## Si27C18O45H54 model of porous organosilicate glass (SiCOH) with two methyls for every three silicon atoms, one NO molecule, at one cell's bottleneck, centred 2.99 Å from the nearest atom of the undisturbed glass, closest contact N to H 2.86 Å
rev-vdW-DF2 on r²SCAN+rVV10 geometries results
remark: not checked against measurements; the glass is a bond-switching model; the search can miss sites where the gas takes an electron or reacts; a lower path may be missing; the top is approximate, as no saddle converged
overall permeation barrier along the optimal minimum-energy path (MEP) through the glass, referenced to the isolated gas species: -0.13 eV
diffusion barrier (highest point on the lowest-barrier path through the glass, relative to the lowest-energy site): 0.11 eV

## an O dangling bond (backed by one Si) near the interface of amorphous SiO2 on monolayer MoS2, 1.1 Å into the amorphous SiO2 from interface 1
HISS results
remark: one site in one model; includes a wider rearrangement of the stack; the defect moves or rebonds away from this site; the same calculation in HSE06 missed its lab check
(+1/-1) charge transition level above the VBM of monolayer MoS2: 0.21 eV

## monoclinic HfO2 (P21/c), complex of substitutional La on the Hf site and the Li interstitial, in its lowest form at each charge
DD-r²SCAN results
remark: the supercell may bias an open shell's anisotropy; not checked against measurements
algebraically smallest eigenvalue of P_ij, the elastic dipole tensor, in the +1 charge state with E_F at the valence-band edge (positive if the crystal expands): 17.5 eV
middle eigenvalue of the elastic dipole tensor, charge state +1, E_F at the valence band maximum (positive for lattice expansion): 27.4 eV
elastic dipole tensor, max. principal value (q = +1, E_F at VBM, > 0 for expansion): 35.0 eV

## a-In–Ga–Zn–O with cation ratio In:Ga:Zn = 1:1:4, O atom (bonded to 2 In and 2 Zn; 3.22 Å from the defect) at an O vacancy with one H 3.4 Å away (charge -1; as H on metal; the missing O was bonded to 1 Ga and 2 Zn; the metals nearest to the vacant site are Zn at 1.6 Å, Zn at 1.7 Å, Zn at 2.1 Å, Zn at 2.2 Å and Zn at 3.3 Å)
r²SCAN results
remark: not checked against measurements; a learned potential made the glass; it may ionize in a larger cell; metals trap two of the electrons, and in HSE06 such forms are almost never as stable as charge +1; includes a lasting rearrangement of the glass; without the cell's charged background, about 0.2 eV higher per unit of positive charge; with the core hole its sign may differ
initial-state oxygen 1s core-electron binding energy minus its mean value in the film without defects: -0.13 eV
initial-state O 1s core-level shift (CLS) from the same atom's binding energy in the pristine structure: -0.06 eV